1. Sc<sub>6</sub>MgTe<sub>2</sub> (space group P-62m, No. 189): r²SCAN hyperbolic bandwidth 0.00 eV, average interband ε₂ between 800 and 2500 nm 28
2. Zn<sub>2</sub>NiPaO<sub>6</sub> (space group C2/c, No. 15): r2SCAN+U average QTAIM atomic volume of Zn 10.5 Å3, average QTAIM atomic volume of Ni 8.0 Å3, average QTAIM atomic volume of Pa 15.7 Å3, average QTAIM atomic volume of O 12.9 Å3
3. Cu<sub>2</sub>Ag<sub>7</sub> (space group I4/mmm, No. 139): r²SCAN average QTAIM charge of Cu 0.12 e, average QTAIM charge of Ag -0.03 e
4. Mg<sub>2</sub>NiIrGe<sub>2</sub> (space group Ibam, No. 72): r²SCAN average QTAIM charge of Mg 1.60 e, average QTAIM charge of Ni -0.35 e, average QTAIM charge of Ir -1.32 e, average QTAIM charge of Ge -0.76 e